Simulation summary

With DFT (r2SCAN), we obtain for a Zn atom (bonded to 4 O at 1.90 to 2.01 Å) in In-Ga-Zn oxide (amorphous, 1:1:4 metal atomic ratio) (no defects, quench #4) (remark: such values missed their lab check; a learned potential made the glass) a ⁶⁷Zn quadrupole coupling constant (C_Q) of -20.0 MHz and an asymmetry η_Q of the quadrupole coupling tensor of 0.41. With transition-state theory on rev-vdW-DF2//r2SCAN+rVV10 (no better than guessing on published processes), we obtain for the initial uptake of tricarbonyl(trimethylenemethane)ruthenium after the inhibitor N,N-dimethylaniline (100 Pa; a layer with a one-molecule gap in each cell wherever it stays) on clean Ru(0001) surface versus an a-SiO₂ surface with 4.1 OH groups per nm² (at 10 Pa precursor) (remark: this method missed its lab check on sticking probabilities; first steps on ideal surfaces, not a film's selectivity; one patch of a glass that a learned potential made; the reference surface relaxed to a lower form; the slab has a lower form; this approach missed its lab check on selectivity; uptake on Ru(0001) may be too high) a log10 uptake rate on Ru(0001) minus log10 uptake rate on SiO₂ at 150 °C of 8.7. With ωB97M-V without VV10//ωB97X-D3(BJ), we obtain for gaseous TiF4(PH3) (name: tetrafluoro(phosphine)titanium) (remark: not checked against measurements) a mean static electronic polarizability volume α′ of 9.34 Å³. Calculations on the reaction OH* → H* + O* on Al-terminated Al3Ta(110) with rev-vdW-DF2 (remark: not checked against measurements) yield a Δ_rE for separately adsorbed species of -0.03 eV. With rev-vdW-DF2//r2SCAN+rVV10, we obtain for 4H-SiC(0001), with one H on each top Si atom, after adsorbing 1.0 O per nm² (0.98 nm^2 surface supercell) (remark: on the hexagonally stacked one of this polytype's two terraces; r2SCAN+rVV10 missed its lab check on level shifts) a vacuum potential energy step change from the unmodified surface, relative to the deep-slab potential of -0.10 eV. With PBEsol on r2SCAN geometries, we obtain for borosilicate glass with four B for every 15 Si, containing one interstitial Al atom (average of the lowest-energy sites of the cells) (remark: not checked against measurements; the glass is a bond-switching model) a transition level ε(3+/+) measured from the VBM of 1.21 eV and a transition level ε(+/0) measured from the VBM of 3.74 eV. Calculations on a vacuum-separated Hf₀.₅Zr₀.₅O₂ (110) slab containing 6 cation planes and constructed from the non-centrosymmetric orthorhombic structure (space group Pca2_1) (polarization along the c axis, alternating Hf/Zr layers, bare surfaces) with r2SCAN+rVV10 (remark: the same calculation in HSE06 missed its lab check; the k-mesh can miss a band edge) yield a bulk-referenced ionization potential (average of the two surfaces) of 6.17 eV. Calculations on the etch reaction HfF4(s) + iPrOH(g) → HfF3(OiPr)(g) + HF(g) of HfF₄ bulk [C2/c] with RPBE//r2SCAN+rVV10 (remark: only r2SCAN+rVV10 has a lab check's verdict) yield an overall reaction energy per atom removed of 0.89 eV. With DFT (r2SCAN), we obtain for cubic Rh (rhodium metal) [Fm3̄m, #225] (remark: not checked against measurements) a bulk Sharvin conductance per unit area in the [001] direction at 300 K of 2.38 ×10¹⁵ S/m². With DD-r2SCAN, we obtain for substitutional Pd on the Si site (PdSi) in beta-silicon nitride (spin-polarized, total moment 2 μB at charge state 0 and 3 μB at charge state -1) (remark: the spin is unsure; such values missed their lab check) a PL band width W(0 K) for electron capture by the 0 state of 0.53 eV and a 0 K emission peak width (FWHM) for capture of a VBM hole by the -1 charge state of 0.46 eV. With r2SCAN+rVV10, we obtain for the reaction CH3* + H* → CH4(g) (recombinative desorption) at the two atoms of one dimer (Si-CH3 and Ge-H) on clean Si(001)-(2×1) apart from the reaction site (periodic surface cell, 2.36 nm²) (remark: other bonds change too; the surface rearranged as it relaxed) a ZPVE correction to the activation barrier of -0.08 eV and a ZPE correction to the reaction energy, with separated products as the final state of 0.00 eV. With RPBE//PBE0-D3(BJ), we obtain for the gas-phase reaction PF3 → PF2 + F a Δ_rH(298 K) of 515.3 kJ mol⁻¹. With BEEF-vdW on rev-vdW-DF2 geometries, we obtain for an ordered monolayer of the phosphonic acid C6H7O3P (R-PO(OH)2 → RPO3* + H2, R = phenyl) on bare Ru(0001) (3.97 molecules per nm², 2 per cell) (remark: this kind of calculation missed its lab check; such changes were mostly too negative) a change in work function after coating (Δφ) of -1.08 eV. With HSE06 ΔSCF on r2SCAN+rVV10 geometries, we obtain for a surface O atom (bonded to H and 2 Al, and to Zr of the adsorbate; donating 2 H bonds to O; 0.1 Å above the adsorbate-free surface's top heavy atom; one of 2 alike) beside the adsorbed product of the step O-H* + ZrCp(NMe2)3 → O-Zr(C5H5)(NMe2)2* + HNMe2 on hydroxylated α-Al₂O₃(0001) termination with 15.3 μ-OH/nm² (θ = 0.73 nm⁻²) (remark: its lab check passed, but had no case like this; the product may have lower forms) a binding energy E_b of the oxygen 1s level with respect to the vacuum level of the surface without adsorbates (calibrated to one measured line) of 535.62 eV and an O 1s binding energy shift relative to the substrate peak of 1.46 eV. Calculations on the reaction SiCH3* + H* → CH4* + Si* on Si-terminated tetragonal MoSi2(112) with RPBE//rev-vdW-DF2 (remark: the surface itself rearranges) yield an activation barrier with respect to the separately adsorbed reactants of 2.14 eV. With r2SCAN+rVV10, we obtain for the reaction Si-O + H2 → Si-H + H-O of one molecule with one Si-O bond in carbon-bridged OSG (SiCOH) with bridging CH₂:O = 1:3 (model Si₃₂C₁₆O₄₈H₃₂) (at one typical 1.63 Å bond of the attacked SiO4 unit, leaving O shared by 2 Si with a bond angle of 128°, transition-state values) (remark: the glass is a bond-switching model) an imaginary vibrational frequency with the remaining glass atoms frozen of 999 cm⁻¹, a r(Si_attacked–O_leaving) of 1.96 Å, a Si(attacked)–H(attacking, from the molecule) distance of 1.67 Å, a distance of the transferred hydrogen from the incoming molecule's attacking hydrogen of 1.01 Å and a distance d(O–H) between the leaving and transferred atoms of 1.21 Å. Calculations on the gas-phase reaction BMe2(NH2) → BMe2 + NH2 with ωB97M-V//PBE0-D3(BJ) (remark: not checked against measurements) yield an enthalpy of bond dissociation at 298 K of 575.2 kJ mol⁻¹, a Gibbs free energy of reaction at 298 K and 1 bar of 522 kJ mol⁻¹, a Gibbs free energy of reaction at 500 K and 1 bar of 485 kJ mol⁻¹ and a Gibbs free energy of reaction at 700 K and 1 bar of 448 kJ mol⁻¹. Calculations on the reaction O-Ru(EtCp)* + H2O → O-Ru(OH)* + EtCpH (co-reactant's ligand exchange; following O-H* + Ru(EtCp)(dmpd) → O-Ru(EtCp)* + Hdmpd; the grafted Ru is bonded to one O and one OH of the surface; dmpd = 2,4-dimethylpentadienyl) on hydroxylated (101) surface of α-cristobalite SiO₂, 4.9 OH nm⁻², all single silanols (periodic surface cell, 1.63 nm²) with RPBE//r2SCAN+rVV10 (remark: r2SCAN+rVV10 missed its lab check on barriers; a lower path may exist; a spin crossing wasn't calculated) yield a surface reaction barrier from the adsorbed reactant, E_act of 1.16 eV, a transition-state energy relative to the separated reactants of 0.70 eV, a reverse activation energy from an intermediate of 0.43 eV and a ΔE‡_overall, largest rise from any state to a subsequent one, desorption step included of 2.90 eV. With DFT (r2SCAN), we obtain for a Ga atom (neighbours O at 1.81, 1.86 and 1.87 Å; H at 1.69 Å; nearest metal Ga at 2.84 Å; 1.69 Å from the defect) at an O vacancy holding one H (charge 0; as H on metal; the missing O was bonded to 2 Ga and 1 Zn; nearest metals Ga at 1.7 Å, Ga at 1.8 Å, Zn at 2.0 Å, Ga at 3.5 Å and Zn at 3.6 Å) in In-Ga-Zn oxide (amorphous, 1:3:2 metal atomic ratio) (remark: a learned potential made the glass; this form is never the stable one in HSE06) a s-orbital spin population in the atom's PAW sphere of -0.005 electrons, a p component of the local spin magnetization in the PAW sphere of 0.005 electrons and an on-site d spin population (PAW sphere) of 0.017 electrons. With ωB97M-V//ωB97X-D3(BJ), we obtain for gaseous ZrO (name: zirconium monoxide) (remark: not checked against measurements; a ground state's spin is unsure; spin-contaminated) a vertical EA of 1.08 eV and an adiabatic electron affinity (AEA) of 1.12 eV. Calculations on a Ga atom (with a share of the trapped electrons; neighbours O at 1.87, 1.91 and 1.91 Å; nearest metal In at 2.88 Å; 1.59 Å from the defect) at an O vacancy (charge 0; the missing O was bonded to 2 In, 1 Ga and 1 Zn; nearest metals Ga at 1.6 Å, In at 1.9 Å, Zn at 2.0 Å, In at 2.3 Å and In at 3.6 Å) in amorphous InGaZnO4 (cooled at 270 K/ps) with HSE06 ΔSCF on r2SCAN geometries (remark: not checked against measurements; a learned potential made the glass) yield a Ga 2p core-level shift (CLS) from the mean Ga binding energy in the pristine film of -0.63 eV. Calculations on the reaction Ir(EtCp)(chd)* → Ir(EtCp)* + chd* on Ir(111) (chd: 1,3-cyclohexadiene) with r2SCAN+rVV10//rev-vdW-DF2 (remark: the same calculation in rev-vdW-DF2 missed its lab check; the path may rise further; only an estimate, as no saddle converged) yield an energy barrier for the surface reaction from the adsorbed initial state of 0.66 eV and a TS energy vs. gas-phase reactant of -1.05 eV. Calculations on the fcc Cu(111) / Si-terminated fluorite CoSi2(111) junction (listed from the bottom up, matched at 7:3 surface cells, strained by up to 1.4%, each crystal's close-packed rows turned from the last one's by 11°) with DFT (r2SCAN) (remark: an idealized interface) yield an areal Bader charge density of the bottom Cu of -0.5 e/nm² and a net areal Bader charge of the upper CoSi₂ layer of 0.5 e/nm². With r2SCAN+rVV10, we obtain for single Li atom on freestanding pristine hexagonal bilayer SiO₂ (adsorption configuration, supercell of 84 atoms excluding the adatom) a HOMO level, with the atom-side vacuum level as zero of -2.52 eV and a lowest unoccupied molecular orbital (LUMO) energy with respect to the vacuum on the atom's side of the sheet of -2.15 eV. Calculations on the gas-phase reaction Ir(EtCp)(chd) → Ir(chd) + EtCp (chd: 1,3-cyclohexadiene) with PBE0-D3(BJ) (remark: not checked against measurements) yield an enthalpy of bond dissociation at 298 K of 517.6 kJ mol⁻¹ and a ΔS of reaction at T = 298 K and p = 1 bar of 221 J/(mol K). With RPBE//rev-vdW-DF2, we obtain for the CHC(O)CC(C)O/Mo(321) adsorption system (remark: the same calculation in rev-vdW-DF2 missed its lab check) a formation energy relative to CH₄(g), H₂O(g) and H₂(g) of 6.13 eV. With ωB97M-V without VV10//ωB97X-D3(BJ), we obtain for gaseous InMe(NH2)2 (name: diamido(methyl)indium) (remark: not checked against measurements) a mean static electronic polarizability volume α′ of 10.2 Å³. With hybrid DFT (HSE06), we obtain for B on Ga's site next to B on Ga's site in wurtzite GaN [P63mc] (charge +1, spin 1/2, about C1 symmetry, nucleus: N with 1 B at 1.64 Å and 3 Ga at 1.99 to 2.01 Å, 2.49 Å from the atom with the most spin) an integrated p spin density inside the atomic PAW sphere of 0.055 electrons. With r2SCAN+rVV10, we obtain for coherently strained Cu on Au(100) (coverage of 1 monolayer) an E_vac − E_F of 4.29 eV, a min. distance, first deposited layer to substrate gold atoms of 2.59 Å, a mean Bader charge per first-layer atom of 0.22 e, a layer-resolved Hirshfeld spin moment per atom of the top layer, absolute value of 0.00 μ_B and a d-band center of the top layer relative to the Fermi level of -2.15 eV. With DFT (LDA), we obtain for monoclinic HfO₂ of space group P21/c doped with La (12.5% of cation sites) and Ce (6.25% of cation sites), compensated by vacancies on 3.12% of O sites (zero stress, one Hf₂₆La₄Ce₂O₆₂ special quasirandom structure (SQS)) (remark: not checked against measurements) a pseudocubic short-axis length of 5.128 Å, a median of the three pseudocubic lattice parameters of 5.218 Å and a longest edge of the pseudocubic cell of 5.284 Å. With CCSD(T)//ωB97X-D3(BJ), we obtain for the gas-phase ion-pair formation e⁻ + IrMe3 → IrMe2⁺ + CH3⁻ + e⁻ (remark: not checked against measurements; includes a large, rough spin-orbit shift) a minimum energy thermochemically required for the reaction at 0 K of 10.60 eV. With DFT (r2SCAN), we obtain for polar orthorhombic (Pca21) HfO2 with In on 6.25% of the cation sites and Nb on 6.25% of the cation sites (stress-free, one quasi-random Hf28In2Nb2O64 cell, uniform polarization reversal with oxygen crossing the cation planes, through Pbcm) (remark: not checked against measurements) an activation barrier for ferroelectric switching of 170.2 meV per formula unit, a relative energy of the reversed state (initial state = 0, dopants not redistributed) of 1.5 meV per formula unit and a P_s along c (ΔP/2) of 69.5 μC/cm2.